Simulation summary

Crystal; Space group; Theory; Result
tetragonal In2IrNi; P4/mmm, tetragonal; DFT (r2SCAN); "unscreened free-carrier plasma energy ħω_p 5.11 eV; lowest unscreened intraband plasma energy over electric-field directions 4.73 eV; lowest plasmon frequency 11.67 eV; negative of the ratio of the real to the imaginary part of the permittivity at 633 nm 0.04; solar absorptance of an opaque sample 43 %; T_lum (film thickness 10 nm) 36 %"
orthorhombic HfInRh; Cmcm, orthorhombic; DFT (r2SCAN); "avg. Bader charge (Hf) 1.62 e; avg. Bader charge (Rh) -1.57 e; avg. Bader charge (In) -0.05 e"
monoclinic Li5O5Pu; C2/m, monoclinic; DFT (r2SCAN); "computed direct gap E_g^dir 1.29 eV; computed energy gap including spin-orbit interaction 1.24 eV"
orthorhombic LuMnO3; Pnma, orthorhombic; r²SCAN+U; "m_e* along b 0.82 m_e; electron effective mass m_e* along the c direction 2.2 m_e; electron effective mass along the a axis 3.6 m_e"
tetragonal Ag2In2La; I4/mmm, tetragonal; DFT (r2SCAN); "wavelength of the reflectance dip 540 nm; reflectivity at the bottom of the spectral dip 46 %"
monoclinic As2BaO8Si; C2/m, monoclinic; DFT (r2SCAN); "elastic modulus c44 48.2 GPa; elastic modulus c55 49.6 GPa; elastic modulus c66 56.3 GPa; elastic modulus c15 -22.0 GPa; elastic modulus c25 -13.0 GPa; elastic modulus c35 -17.0 GPa"
RbScF4; Cmcm; DFT (r2SCAN); "4p-projected electron count per Rb site in the occupied bands 6.0; Rb 4p-band center vs. VBM (occupied states) -6.34 eV; 3d-projected electron count per Sc site in the occupied bands 1.0; Sc 3d-band center vs. VBM (occupied states) -2.03 eV; 2p-projected electron count per F site in the occupied bands 5.6; F 2p-band center vs. VBM (occupied states) -1.27 eV"
monoclinic C18H32CdN6O8; C2, monoclinic; r²SCAN+rVV10; bulk elastic modulus 14 GPa
orthorhombic LaCmPo6; Amm2, orthorhombic; r²SCAN+rVV10; "Cm 5f PDOS per atom integrated over occupied states 7.1; centroid of the occupied Cm 5f PDOS (E_F = 0) -3.68 eV; 6p-projected electron count per Po site in the occupied bands 4.2; barycentre of the filled part of the Po 6p band referenced to the Fermi energy -2.45 eV"
monoclinic Ag2AsS2; Pc, monoclinic; DFT (r2SCAN); "avg. Bader charge (Ag) 0.41 e; avg. Bader charge (As) 0.54 e; avg. Bader charge (S) -0.68 e"
ErPS4; I41/acd; r²SCAN shifted to the HSE06 gap; "long-wavelength limit of the optical refractive index n_∞ 2.37; electronic dielectric constant 5.61; 589 nm refractive index 2.48; Δn (long-wavelength limit) 0.053; birefringence (λ = 589 nm) 0.060; V_d 17"
orthorhombic Fe5Ge3O12; Fdd2, orthorhombic; r²SCAN+U; atomic volume 11.2 A^3/atom
orthorhombic NiSZr3; Pnma, orthorhombic; DFT (r2SCAN); "C_abs/V of a small sphere in water (400–700 nm) 15 μm²/μm³; C_abs/V of a small sphere in water (700–1350 nm) 4.8 μm²/μm³"
Cs3Au3As2; R-3m; r²SCAN + SOC; "spin-orbit-induced spin splitting in the valence band 0.00 meV; coefficient α of the SOC-induced valence-band spin splitting 0.00 eV Å; SOC-induced conduction-band spin splitting 0.00 meV; conduction band spin splitting parameter α_c 0.00 eV Å"
hexagonal Ag4Al6Ba; P-6m2, hexagonal; DFT (r2SCAN); Fermi-level density of states 0.25 per eV per atom
monoclinic Ag5Au4Sn; C2/m, monoclinic; DFT (r2SCAN); total DOS at the Fermi energy calculated with SOC 0.30 per eV per atom